Computed values

strontium nickel tungstate in C2/m / r2SCAN+U / ∂Eg/∂p: -13.4 meV/GPa / calculated hydrostatic deformation potential of the gap (dE_g/dlnV): 2.08 eV / calculated change in the smallest direct energy gap per unit volumetric strain: 2.25 eV / d ln μ/d ln V of the magnetic moment μ: -0.02 / bulk modulus: 155 GPa
BaHf(BO₃)₂ in R3̄ / DFT (r2SCAN) / ∂Eg/∂p: -0.8 meV/GPa / calculated hydrostatic deformation potential of the gap (dE_g/dlnV): 0.07 eV / calculated change in the smallest direct energy gap per unit volumetric strain: 0.07 eV / bulk modulus: 85.4 GPa
Cu₂OCl₂ in Fddd / DFT (r2SCAN) / ∂Eg/∂p: 27.0 meV/GPa / calculated hydrostatic deformation potential of the gap (dE_g/dlnV): -0.83 eV / calculated change in the smallest direct energy gap per unit volumetric strain: -1.01 eV / d ln μ/d ln V of the magnetic moment μ: 0.09 / bulk modulus: 30.6 GPa
BiSbSe₃ in Pnma / r2SCAN+rVV10 / ∂Eg/∂p: -32.4 meV/GPa / calculated hydrostatic deformation potential of the gap (dE_g/dlnV): 0.89 eV / bulk modulus: 27.4 GPa
KBi(NO3)Cl3 in P21/c / DFT (r2SCAN) / ∂Eg/∂p: -56.5 meV/GPa / calculated hydrostatic deformation potential of the gap (dE_g/dlnV): 1.10 eV / calculated change in the smallest direct energy gap per unit volumetric strain: 1.07 eV / bulk modulus: 19.4 GPa
orthorhombic neodymium orthoferrite / r2SCAN+U (remark: 4f levels left out; 4f moments left out) / ∂Eg/∂p: 0.3 meV/GPa / calculated hydrostatic deformation potential of the gap (dE_g/dlnV): -0.05 eV / calculated change in the smallest direct energy gap per unit volumetric strain: -0.05 eV / d ln μ/d ln V of the magnetic moment μ: 0.12 / bulk modulus: 184 GPa
V₂SiO₄ in Fd3̄m / r2SCAN+U / ∂Eg/∂p: -10.9 meV/GPa / calculated hydrostatic deformation potential of the gap (dE_g/dlnV): 2.23 eV / calculated change in the smallest direct energy gap per unit volumetric strain: 2.23 eV / d ln μ/d ln V of the magnetic moment μ: 0.28 / bulk modulus: 204 GPa
Ag₅MgSbO₆ in P3̄1c / DFT (r2SCAN) / ∂Eg/∂p: 13.3 meV/GPa / calculated hydrostatic deformation potential of the gap (dE_g/dlnV): -1.64 eV / calculated change in the smallest direct energy gap per unit volumetric strain: -1.64 eV / bulk modulus: 124 GPa
La2GeI2 in P-3m1 / r2SCAN+rVV10 / ∂Eg/∂p: -73.8 meV/GPa / calculated hydrostatic deformation potential of the gap (dE_g/dlnV): 1.67 eV / calculated change in the smallest direct energy gap per unit volumetric strain: 1.49 eV / bulk modulus: 22.7 GPa
Sr₂P₇I in P2₁3 / r2SCAN+rVV10 / ∂Eg/∂p: -27.3 meV/GPa / calculated hydrostatic deformation potential of the gap (dE_g/dlnV): 0.93 eV / calculated change in the smallest direct energy gap per unit volumetric strain: 0.96 eV / bulk modulus: 34.2 GPa
K2TiBr4Cl2 in C2/m / r2SCAN+rVV10 / ∂Eg/∂p: -21.4 meV/GPa / calculated hydrostatic deformation potential of the gap (dE_g/dlnV): 0.39 eV / calculated change in the smallest direct energy gap per unit volumetric strain: 0.42 eV / bulk modulus: 18.4 GPa
Pb₄As₂S₆ICl in Pmn2₁ / r2SCAN+rVV10 / ∂Eg/∂p: -74.9 meV/GPa / calculated hydrostatic deformation potential of the gap (dE_g/dlnV): 2.04 eV / calculated change in the smallest direct energy gap per unit volumetric strain: 1.73 eV / bulk modulus: 27.2 GPa